Relaxed structures from a DFT study of a vacancy of Ga next to interstitial H in GaAs (F-43m)

They can include metastable forms and reference structures, such as a clean host or a free molecule. Learned potentials proposed many of the starting structures, and made any amorphous part.

A periodic cell (As128Ga127H, net moment 2 μB), relaxed in r2SCAN:
256
Lattice="-11.3358 11.3358 11.3358 11.3358 -11.3358 11.3358 11.3358 11.3358 -11.3358" pbc="T T T"
Ga 11.33 11.334 -11.33
As 9.912 12.748 -9.912
Ga 11.331 8.505 -8.499
Ga 8.467 11.357 -8.468
As 7.09 7.091 -7.09
As 12.752 7.086 -7.085
As 9.912 9.913 -7.09
As 7.004 12.633 -7.005
Ga 5.673 5.68 -5.674
Ga 11.33 5.673 -5.669
Ga 14.167 8.502 -5.666
Ga 11.323 11.33 -5.674
Ga 8.459 14.108 -5.699
Ga 5.664 16.997 -5.665
Ga 8.467 8.536 -5.647
H 5.011 11.992 -5.011
As 7.004 9.999 -4.37
As 7.084 4.253 -4.253
As 12.75 4.253 -4.251
As 4.254 7.092 -4.255
As 9.912 7.092 -4.255
As 12.75 9.919 -4.253
As 9.912 12.749 -4.255
As 4.142 12.861 -4.142
Ga 5.699 8.544 -2.895
Ga 8.459 11.304 -2.895
Ga 5.67 2.836 -2.836
Ga 11.336 2.834 -2.834
Ga 17.006 2.831 -2.832
Ga 2.839 5.673 -2.839
Ga 8.501 5.674 -2.838
Ga 14.169 5.667 -2.834
Ga 11.329 8.503 -2.838
Ga 2.795 11.31 -2.796
Ga 5.694 14.208 -2.796
Ga 2.832 17.011 -2.832
As 1.414 1.416 -1.415
As 7.085 1.416 -1.418
As 12.755 1.417 -1.416
As 18.42 1.415 -1.414
As 15.586 4.248 -1.416
As 4.251 4.252 -1.42
As 9.918 4.252 -1.419
As 1.419 7.084 -1.419
As 7.082 7.1 -1.434
As 12.751 7.085 -1.419
As 4.263 9.909 -1.426
As 9.904 9.921 -1.434
As 7.094 12.74 -1.426
As 1.4 12.756 -1.4
As 4.247 15.603 -1.4
As 1.414 18.424 -1.415
Ga 5.669 0 0
Ga 11.348 0.002 0.009
Ga 17.009 -0.006 0.012
Ga 2.833 2.833 -0.001
Ga 8.501 2.835 -0.002
Ga 14.174 2.829 0.005
Ga 19.836 2.829 0.007
Ga -0.001 5.667 0
Ga 5.666 5.677 -0.012
Ga 11.335 5.668 -0.001
Ga 17.002 5.656 0.009
Ga 2.838 8.501 -0.004
Ga 8.499 8.504 -0.01
Ga -0.012 11.334 0.012
Ga 5.664 11.339 -0.006
Ga 11.326 11.337 -0.012
Ga 2.832 14.172 0.008
Ga 8.502 14.165 -0.004
Ga -0.003 17.006 0.003
As 1.416 -1.417 1.418
As 7.086 -1.417 1.417
As 12.77 -1.415 1.432
As 18.426 -1.423 1.424
As 4.251 1.417 1.416
As 9.919 1.417 1.417
As 15.59 1.413 1.424
As 1.415 4.249 1.417
As 12.754 4.249 1.417
As 18.418 4.233 1.432
As 7.085 4.256 1.41
As -1.419 7.081 1.418
As 4.251 7.084 1.416
As 9.917 7.086 1.413
As 1.418 9.917 1.415
As 7.083 9.92 1.412
As 12.747 9.918 1.41
As -1.424 12.754 1.424
As 4.251 12.752 1.418
As 1.414 15.589 1.42
As -1.417 18.421 1.417
Ga 5.668 -2.83 2.838
Ga 11.345 -2.832 2.836
Ga 2.831 0.001 2.834
Ga 8.504 -0.002 2.834
Ga -0.007 2.829 2.835
Ga 5.667 2.836 2.83
Ga 11.339 2.829 2.833
Ga -2.837 5.658 2.836
Ga 2.832 5.665 2.834
Ga 8.501 5.668 2.831
Ga 14.174 5.664 2.833
Ga -0.001 8.499 2.834
Ga 5.669 8.502 2.832
Ga 11.335 8.502 2.831
Ga -2.838 11.335 2.838
Ga 2.833 11.335 2.834
Ga 8.501 11.334 2.832
Ga -0.002 14.171 2.837
Ga 5.669 14.17 2.834
Ga -2.837 17.008 2.837
Ga 2.833 17.005 2.837
Ga 16.982 -2.8 2.868
Ga 14.231 -0.031 2.876
Ga 17.035 2.772 2.876
As 7.085 1.418 4.249
As 12.761 1.404 4.241
As 9.92 4.25 4.249
As 15.599 4.242 4.241
As 7.085 7.085 4.25
As 12.754 7.083 4.249
As 9.919 9.918 4.25
As 7.086 -4.251 4.251
As 12.77 -4.236 4.253
As 4.25 -1.415 4.253
As 9.923 -1.416 4.252
As 15.706 -1.337 4.331
As 1.414 1.415 4.252
As -1.432 4.233 4.253
As 4.251 4.25 4.25
As -4.253 7.08 4.252
As 1.411 7.078 4.251
As -1.417 9.917 4.251
As 4.25 9.916 4.25
As -4.254 12.753 4.253
As 1.417 12.752 4.251
As 7.087 12.753 4.25
As -1.418 15.587 4.251
As 4.251 15.586 4.251
Ga 14.231 -2.792 5.637
Ga 14.131 2.872 5.642
Ga 5.669 -5.668 5.668
Ga 11.348 -5.659 5.67
Ga 8.504 -2.834 5.667
Ga 5.667 0.001 5.669
Ga 11.342 0.003 5.671
Ga 2.831 2.831 5.666
Ga 8.501 2.834 5.667
Ga -0.01 5.656 5.67
Ga 5.668 5.667 5.667
Ga 11.324 5.679 5.667
Ga -2.835 8.5 5.667
Ga 2.831 8.498 5.669
Ga 8.497 8.506 5.667
Ga -5.67 11.336 5.669
Ga 0 11.335 5.668
Ga 5.666 11.337 5.669
Ga -2.834 14.172 5.669
Ga 2.832 14.171 5.668
As 7.085 -7.086 7.085
As 12.755 -7.084 7.085
As 4.251 -4.252 7.085
As 9.919 -4.252 7.085
As 7.085 -1.419 7.086
As 12.761 -1.427 7.073
As 4.25 1.418 7.086
As 9.918 1.416 7.084
As -4.241 4.242 7.073
As 1.415 4.248 7.085
As 7.084 4.251 7.084
As 12.736 4.267 7.089
As -7.085 7.086 7.084
As -1.417 7.084 7.085
As 4.251 7.084 7.084
As 9.912 7.091 7.087
As -4.249 9.918 7.086
As 1.417 9.918 7.085
As 7.082 9.921 7.086
As -7.086 12.753 7.086
As -1.416 12.752 7.085
As 4.249 12.754 7.086
Ga 11.336 -8.502 8.502
Ga 8.501 -5.671 8.503
Ga 5.667 -2.838 8.504
Ga 11.339 -2.835 8.498
Ga 2.831 -0.003 8.499
Ga 8.501 -0.001 8.503
Ga -0.006 2.829 8.497
Ga 5.668 2.835 8.503
Ga 11.328 2.836 8.504
Ga -2.834 5.664 8.498
Ga 2.834 5.667 8.502
Ga 8.498 5.669 8.503
Ga -5.667 8.502 8.503
Ga 0.002 8.502 8.503
Ga 5.666 8.502 8.504
Ga 11.334 8.505 8.503
Ga -8.503 11.335 8.503
Ga -2.83 11.336 8.504
Ga 2.836 11.333 8.504
Ga 8.501 11.337 8.504
As 9.918 -7.087 9.92
As 7.085 -4.258 9.924
As 4.251 -1.418 9.918
As 9.92 -1.419 9.918
As 1.415 1.417 9.916
As 7.084 1.416 9.919
As -1.417 4.249 9.917
As 4.251 4.253 9.921
As 9.915 4.253 9.921
As -4.249 7.083 9.918
As 1.418 7.085 9.92
As 7.085 7.086 9.92
As -7.085 9.919 9.919
As -1.41 9.918 9.924
As 4.253 9.919 9.922
As 9.917 9.919 9.92
Ga 2.832 -2.834 11.333
Ga 8.501 -2.837 11.336
Ga 5.668 -0.001 11.336
Ga 2.834 2.834 11.335
Ga 8.498 2.835 11.337
Ga -5.667 5.679 11.348
Ga 0.001 5.668 11.336
Ga 5.669 5.673 11.342
Ga -8.503 8.505 11.337
Ga -2.832 8.502 11.336
Ga 2.838 8.503 11.342
Ga 8.498 8.505 11.341
As 4.251 -4.252 12.752
As 7.085 -1.418 12.753
As -1.417 1.417 12.752
As 4.251 1.416 12.752
As -4.249 4.25 12.751
As 1.418 4.252 12.753
As 7.085 4.251 12.754
As -7.087 7.091 12.76
As -1.414 7.086 12.754
As 4.255 7.092 12.76
Ga 5.669 -2.836 14.17
Ga 2.831 0.001 14.166
Ga 0.002 2.835 14.17
Ga 5.666 2.836 14.17
Ga -2.832 5.668 14.17
Ga 2.838 5.674 14.171
As 4.25 -1.418 15.585
As 1.417 1.416 15.586
As -1.41 4.256 15.587
As 4.253 4.253 15.587
Ga 2.833 -2.834 17.003
Ga 0 0 17.003
Ga -2.83 2.836 17.005
Ga 2.836 2.836 17.001
As 1.417 -1.417 18.42
As -1.416 1.417 18.42

A periodic cell (As128Ga127H, charge -1, net moment 1 μB), relaxed in r2SCAN:
256
Lattice="-11.3358 11.3358 11.3358 11.3358 -11.3358 11.3358 11.3358 11.3358 -11.3358" pbc="T T T"
As 9.969 12.669 -9.969
Ga 11.407 8.567 -8.564
Ga 8.53 11.336 -8.53
As 7.088 7.089 -7.088
As 12.746 7.099 -7.095
As 9.927 9.907 -7.097
As 7.091 12.746 -7.091
Ga 5.674 5.673 -5.674
Ga 11.342 5.679 -5.678
Ga 17.005 5.663 -5.665
Ga 8.511 8.509 -5.678
Ga 14.172 8.495 -5.674
Ga 5.671 11.335 -5.671
Ga 11.331 11.333 -5.684
Ga 8.501 14.163 -5.672
Ga 5.662 17.006 -5.663
As 7.088 4.254 -4.254
As 12.751 4.254 -4.253
As 4.252 7.084 -4.252
As 9.92 7.086 -4.253
As 7.086 9.917 -4.252
As 9.918 12.749 -4.252
As 4.25 12.755 -4.251
As 7.082 15.586 -4.251
As 15.587 7.081 -4.247
As 4.244 18.425 -4.244
Ga 11.338 2.835 -2.836
Ga 2.834 5.666 -2.835
Ga 8.506 5.671 -2.837
Ga 14.171 5.664 -2.832
Ga 5.668 8.504 -2.835
Ga 11.338 8.504 -2.839
Ga 2.832 11.337 -2.832
Ga 8.498 11.338 -2.835
Ga 5.66 14.177 -2.829
Ga 2.811 17.033 -2.812
As 1.522 1.527 -1.523
As 7.085 1.414 -1.416
As 12.753 1.417 -1.418
As 15.587 4.245 -1.417
As 4.266 4.26 -1.417
As 9.919 4.251 -1.417
As 1.415 7.079 -1.415
As 7.091 7.09 -1.418
As 12.752 7.084 -1.417
As 4.249 9.918 -1.416
As 9.919 9.921 -1.418
As 1.416 12.757 -1.417
As 7.08 12.755 -1.415
As 4.241 15.599 -1.415
As 1.401 18.463 -1.402
Ga 5.655 0.004 -0.001
Ga 11.336 0.001 -0.001
Ga 17.02 -0.003 0.005
Ga 8.501 2.833 0
Ga 14.171 2.831 0.004
Ga 19.865 2.766 0.012
Ga 2.875 2.854 0.032
Ga 0.001 5.651 -0.002
Ga 5.678 5.675 0
Ga 11.335 5.669 0.001
Ga 17.01 5.654 0
Ga 2.832 8.498 0.001
Ga 8.504 8.506 0.001
Ga 0 11.337 -0.001
Ga 5.664 11.337 0.003
Ga 2.828 14.179 0.005
Ga 8.496 14.173 0.003
Ga -0.006 17.035 0.006
Ga 5.65 17.019 0.008
Ga 2.744 19.914 0.083
As 1.264 -1.246 1.307
As 7.076 -1.417 1.418
As 12.753 -1.415 1.416
As 4.238 1.39 1.443
As 9.917 1.416 1.42
As 15.587 1.413 1.417
As 1.409 4.237 1.427
As 7.082 4.246 1.419
As 18.432 4.229 1.412
As 12.751 4.25 1.419
As -1.416 7.075 1.416
As 4.248 7.08 1.418
As 9.917 7.085 1.42
As 15.59 7.078 1.418
As 1.414 9.916 1.416
As 7.083 9.918 1.419
As -1.415 12.757 1.414
As 4.246 12.755 1.417
As 9.916 12.752 1.419
As 1.413 15.599 1.416
As 7.076 15.593 1.417
As -1.413 18.46 1.413
Ga 5.658 -2.839 2.84
Ga 11.334 -2.83 2.831
Ga 2.779 -0.097 2.798
Ga 8.496 -0.003 2.834
Ga 14.171 0.003 2.837
Ga -0.012 2.766 2.807
Ga 5.659 2.82 2.832
Ga 11.332 2.837 2.84
Ga 17.008 2.828 2.834
Ga -2.832 5.65 2.831
Ga 2.829 5.658 2.835
Ga 8.498 5.665 2.835
Ga 14.167 5.668 2.838
Ga -0.003 8.496 2.833
Ga 5.664 8.498 2.835
Ga 11.332 8.504 2.84
Ga -2.829 11.337 2.829
Ga 2.83 11.335 2.833
Ga 8.502 11.333 2.84
Ga 0.002 14.179 2.831
Ga 5.665 14.17 2.836
Ga -2.816 17.031 2.816
Ga 2.833 17.016 2.838
As 12.754 -4.246 4.245
As 15.588 -1.418 4.25
As 1.432 1.397 4.244
As -1.413 4.229 4.239
As -4.25 7.078 4.25
As 4.245 9.917 4.248
As -4.244 12.756 4.243
As 1.415 12.755 4.249
As -1.417 15.597 4.245
As 7.085 -4.254 4.253
As 4.256 -1.418 4.259
As 9.917 -1.418 4.253
As 7.085 1.415 4.255
As 12.751 1.42 4.256
As 4.249 4.244 4.252
As 9.918 4.257 4.259
As 15.586 4.25 4.253
As 1.415 7.08 4.251
As 7.082 7.082 4.25
As 12.75 7.086 4.256
As -1.418 9.917 4.251
As 9.918 9.918 4.259
As 7.081 12.751 4.251
As 4.248 15.588 4.251
Ga 8.501 -2.837 5.671
Ga 14.171 -2.832 5.667
Ga 5.667 -0.006 5.67
Ga 11.333 0.001 5.671
Ga 2.826 2.82 5.661
Ga 8.499 2.835 5.67
Ga 14.165 2.841 5.676
Ga 0 5.654 5.661
Ga 5.664 5.663 5.667
Ga 11.327 5.683 5.685
Ga -2.836 8.499 5.669
Ga 2.832 8.498 5.668
Ga 8.496 8.497 5.678
Ga 14.156 8.508 5.681
Ga -5.657 11.336 5.657
Ga 0 11.336 5.667
Ga 5.665 11.33 5.669
Ga -2.828 14.177 5.661
Ga 2.834 14.17 5.669
Ga 8.504 14.156 5.676
As 9.918 -4.256 7.087
As 1.416 -1.418 7.079
As 7.088 -1.418 7.09
As 12.751 -1.418 7.087
As 4.251 1.415 7.086
As 9.918 1.419 7.089
As 1.416 4.244 7.084
As 7.084 4.252 7.087
As 12.75 4.263 7.095
As -1.419 7.078 7.081
As 4.247 7.081 7.084
As 9.922 7.107 7.106
As -4.256 9.916 7.088
As 1.416 9.918 7.085
As 7.077 9.918 7.08
As 12.728 9.907 7.104
As 9.893 12.726 7.097
As -7.071 12.753 7.07
As -1.417 12.754 7.083
As 4.249 12.751 7.084
As 7.083 15.58 7.087
Ga 8.501 -5.678 8.506
Ga 5.668 -2.838 8.503
Ga 11.335 -2.838 8.503
Ga 2.831 -0.004 8.497
Ga 8.503 -0.001 8.506
Ga -0.005 2.831 8.5
Ga 5.666 2.834 8.501
Ga 11.331 2.843 8.507
Ga -2.838 5.667 8.504
Ga 2.832 5.664 8.5
Ga 8.498 5.68 8.502
Ga -5.682 8.508 8.516
Ga 0 8.498 8.5
Ga 5.673 8.495 8.499
Ga -8.47 11.306 8.47
Ga -2.835 11.336 8.499
Ga 2.838 11.332 8.505
Ga -5.661 14.17 8.499
Ga 5.674 14.156 8.509
Ga 11.252 8.578 8.592
Ga 8.538 11.239 8.557
As 9.908 -7.099 9.927
As 7.085 -4.255 9.921
As 4.251 -1.418 9.92
As 9.919 -1.42 9.922
As 1.417 1.417 9.918
As 7.086 1.419 9.921
As -1.42 4.25 9.921
As 4.253 4.254 9.92
As 9.919 4.264 9.922
As -4.256 7.086 9.921
As 1.416 7.084 9.919
As 7.094 7.099 9.925
As -7.104 9.907 9.943
As -1.419 9.917 9.918
As 4.256 9.918 9.919
As 7.092 12.733 9.904
As 10.028 10.089 10.072
H -10.675 11.976 10.675
Ga 2.835 -2.838 11.336
Ga 8.502 -2.84 11.338
Ga 0 0.001 11.336
Ga 5.669 0 11.335
Ga 2.835 2.835 11.334
Ga 8.504 2.843 11.333
Ga -0.002 5.669 11.336
Ga 5.678 5.679 11.329
Ga -2.84 8.504 11.339
Ga 2.838 8.504 11.334
Ga 8.564 8.567 11.265
As -7.106 7.107 12.75
As 7.097 9.907 12.744
As 1.417 -1.419 12.755
As 7.085 -1.419 12.754
As 4.253 1.418 12.753
As 1.416 4.251 12.752
As 7.091 4.262 12.752
As -1.42 7.085 12.754
As 4.253 7.086 12.752
Ga 5.667 -2.837 14.172
Ga 2.836 0 14.17
Ga 0 2.833 14.171
Ga 5.675 2.841 14.163
Ga -2.836 5.665 14.173
Ga 2.836 5.671 14.165
Ga 5.678 8.509 14.16
As 4.248 -1.42 15.591
As 1.416 1.414 15.586
As -1.42 4.246 15.589
As 4.254 4.254 15.583
Ga 0.001 0.004 17.017
Ga 2.836 2.834 16.996
Ga -0.001 5.675 16.993
As 1.416 4.26 18.405
Ga -0.033 2.854 19.796

A periodic cell (As128Ga127H, charge -2), relaxed in r2SCAN:
256
Lattice="-11.3358 11.3358 11.3358 11.3358 -11.3358 11.3358 11.3358 11.3358 -11.3358" pbc="T T T"
Ga 11.297 8.478 -8.478
As 12.749 7.076 -7.076
As 9.895 9.947 -7.106
Ga 11.337 5.66 -5.66
Ga 8.508 8.518 -5.684
As 7.085 4.255 -4.254
As 9.917 7.09 -4.257
As 7.083 9.922 -4.255
As 12.756 4.245 -4.245
Ga 5.654 2.841 -2.841
Ga 11.336 2.83 -2.83
Ga 17.033 2.812 -2.811
Ga 8.502 5.672 -2.839
Ga 14.177 5.662 -2.828
Ga 5.669 8.505 -2.84
Ga 11.337 8.501 -2.837
Ga 8.503 11.34 -2.843
Ga 5.663 14.175 -2.834
As 7.072 1.418 -1.418
As 12.756 1.415 -1.415
As 18.459 1.41 -1.409
As 15.596 4.245 -1.416
As 4.245 4.25 -1.415
As 9.916 4.251 -1.418
As 7.085 7.088 -1.418
As 12.754 7.084 -1.417
As 4.249 9.918 -1.418
As 9.919 9.921 -1.42
As 1.414 12.756 -1.416
As 7.084 12.754 -1.419
As 4.245 15.593 -1.418
As 1.277 1.271 -1.271
Ga 2.754 2.784 -0.1
Ga 5.645 -0.003 0.003
Ga 11.336 -0.001 0.001
Ga 17.035 0.002 -0.002
Ga 8.492 2.832 -0.004
Ga 14.178 2.833 0.004
Ga 5.659 5.665 -0.01
Ga 11.334 5.668 0.002
Ga 2.829 8.493 -0.006
Ga 8.501 8.504 -0.002
Ga 0 11.335 0.001
Ga 5.668 11.334 -0.001
Ga 2.834 14.173 0.002
Ga 0.002 17.026 0.003
H 0.649 -0.65 0.65
As -1.272 1.271 1.277
As 7.081 -1.415 1.415
As 12.756 -1.416 1.417
As 18.453 -1.409 1.409
As 4.229 1.44 1.389
As 9.915 1.417 1.415
As 15.597 1.417 1.415
As 1.408 4.218 1.409
As 7.08 4.252 1.414
As 12.754 4.252 1.418
As 4.244 7.078 1.415
As 9.917 7.087 1.418
As 1.416 9.915 1.417
As 7.083 9.918 1.419
As 4.251 12.753 1.419
As 1.414 15.59 1.415
As 1.52 -1.521 1.521
Ga 5.669 -2.835 2.835
Ga 11.34 -2.834 2.835
Ga 17.027 -2.81 2.81
Ga 8.498 -0.002 2.835
Ga 14.178 0.006 2.83
Ga 19.887 0.1 2.755
Ga -0.101 2.784 2.755
Ga 5.651 2.828 2.818
Ga 11.333 2.834 2.832
Ga 17.012 2.842 2.837
Ga 2.81 5.644 2.81
Ga 8.496 5.667 2.832
Ga 14.165 5.675 2.841
Ga -0.007 8.493 2.83
Ga 5.66 8.495 2.83
Ga 11.329 8.506 2.843
Ga 2.834 11.331 2.835
Ga 8.503 11.332 2.843
Ga 0.001 14.173 2.835
Ga 5.674 14.163 2.842
Ga 2.834 17.002 2.835
Ga 2.857 0.038 2.858
As 18.422 -4.243 4.243
As 15.593 -1.415 4.245
As 1.389 1.44 4.23
As 7.078 1.418 4.246
As 12.753 1.418 4.249
As 18.421 1.415 4.246
As 4.242 4.249 4.243
As -1.416 4.25 4.246
As 9.917 4.25 4.248
As 1.414 7.078 4.245
As 7.08 7.084 4.248
As -1.418 9.918 4.249
As -1.419 15.593 4.246
As 7.085 -4.254 4.254
As 12.753 -4.252 4.253
As 4.259 -1.413 4.26
As 9.918 -1.418 4.252
As 15.583 4.255 4.252
As 12.75 7.092 4.258
As 4.252 9.918 4.253
As 9.918 9.921 4.262
As 1.418 12.753 4.252
As 7.09 12.752 4.261
As 4.254 15.586 4.254
Ga 0.002 -0.003 5.646
Ga 5.678 -5.678 5.678
Ga 11.346 -5.679 5.68
Ga 17.008 -5.66 5.66
Ga 2.834 -2.835 5.67
Ga 8.508 -2.842 5.674
Ga 14.176 -2.83 5.661
Ga 5.675 -0.002 5.676
Ga 11.337 0.001 5.668
Ga 17.006 0.01 5.66
Ga -2.842 2.841 5.654
Ga 2.817 2.828 5.652
Ga 8.496 2.834 5.664
Ga 14.167 2.84 5.67
Ga -0.011 5.665 5.66
Ga 5.659 5.663 5.66
Ga 11.325 5.676 5.671
Ga -2.84 8.505 5.67
Ga 2.829 8.495 5.661
Ga 8.494 8.499 5.677
Ga -0.002 11.334 5.668
Ga 5.679 11.325 5.68
Ga -2.834 14.175 5.664
Ga 2.841 14.163 5.674
As 7.093 -7.093 7.093
As 12.745 -7.099 7.099
As 4.253 -4.254 7.086
As 9.919 -4.261 7.091
As 15.587 -4.248 7.081
As 1.414 -1.415 7.082
As 7.09 -1.42 7.091
As 12.753 -1.418 7.084
As -1.418 1.418 7.072
As 4.245 1.418 7.079
As 9.917 1.419 7.085
As 15.583 1.418 7.086
As 7.081 4.25 7.081
As -4.255 4.254 7.086
As 1.413 4.252 7.081
As 12.749 4.255 7.084
As -1.419 7.088 7.086
As 4.247 7.084 7.081
As 9.92 7.09 7.086
As -4.256 9.922 7.084
As 1.418 9.918 7.084
As 7.098 9.926 7.099
As -1.42 12.754 7.085
As 4.261 12.752 7.091
Ga 8.524 -5.697 8.524
Ga 14.172 -5.677 8.494
Ga 5.674 -2.842 8.508
Ga 11.339 -2.843 8.503
Ga 2.834 -0.002 8.499
Ga 8.506 -0.001 8.506
Ga 14.167 0.002 8.502
Ga -0.005 2.832 8.493
Ga 5.663 2.834 8.497
Ga 11.331 2.843 8.504
Ga -2.84 5.672 8.502
Ga 2.831 5.666 8.496
Ga 8.494 5.681 8.495
Ga 14.153 5.684 8.508
Ga -5.685 8.518 8.508
Ga -0.003 8.504 8.502
Ga 5.676 8.499 8.494
Ga -2.843 11.34 8.504
Ga 2.842 11.332 8.503
Ga 11.414 -8.575 8.576
Ga 11.235 8.581 8.552
Ga 8.575 11.257 8.576
As 9.926 -7.123 9.926
As 7.09 -4.261 9.92
As 12.75 -4.262 9.919
As 4.251 -1.418 9.919
As 9.92 -1.421 9.921
As 1.414 1.417 9.916
As 7.084 1.419 9.918
As -1.419 4.251 9.917
As 4.247 4.25 9.918
As 9.917 4.264 9.918
As -4.257 7.09 9.918
As 1.417 7.087 9.918
As 7.085 7.09 9.921
As 12.724 7.106 9.896
As -7.106 9.947 9.896
As -1.42 9.921 9.919
As 4.261 9.921 9.919
As 10.064 10.059 10.065
Ga 8.551 8.581 11.236
Ga 5.679 -5.679 11.347
Ga 11.333 -5.7 11.334
Ga 2.834 -2.834 11.341
Ga 8.503 -2.843 11.34
Ga 0 -0.001 11.337
Ga 5.668 0.001 11.337
Ga -2.83 2.83 11.337
Ga 2.831 2.834 11.334
Ga 8.503 2.843 11.332
Ga -5.661 5.66 11.338
Ga 0.001 5.668 11.335
Ga 5.67 5.676 11.326
Ga -8.479 8.478 11.298
Ga -2.838 8.501 11.338
Ga 2.842 8.506 11.33
Ga 8.575 -8.575 11.414
As 7.098 -7.099 12.746
As 7.083 4.255 12.75
As -7.077 7.076 12.75
As 9.895 7.106 12.725
As 4.252 -4.252 12.753
As 9.918 -4.262 12.751
As 1.416 -1.416 12.757
As 7.083 -1.418 12.754
As -1.416 1.415 12.757
As 4.248 1.418 12.754
As 9.919 1.42 12.751
As -4.246 4.245 12.756
As 1.417 4.252 12.754
As -1.418 7.084 12.754
As 4.257 7.091 12.751
Ga 8.493 -5.677 14.173
Ga 5.66 -2.83 14.177
Ga 2.829 0.006 14.179
Ga 8.501 0.002 14.168
Ga 0.004 2.833 14.179
Ga 5.669 2.84 14.167
Ga -2.828 5.662 14.178
Ga 2.84 5.675 14.166
Ga 8.507 5.684 14.154
As 7.08 -4.248 15.588
As 4.244 -1.415 15.594
As 1.414 1.417 15.598
As 7.085 1.418 15.584
As -1.417 4.245 15.597
As 4.251 4.255 15.584
Ga 5.659 -5.66 17.009
Ga 2.809 -2.81 17.028
Ga -0.003 0.002 17.036
Ga 5.659 0.01 17.007
Ga -2.812 2.812 17.033
Ga 2.836 2.842 17.013
As 4.242 -4.243 18.423
As 4.245 1.415 18.422
As 1.408 -1.409 18.454
As -1.41 1.41 18.46
Ga 2.754 0.1 19.888
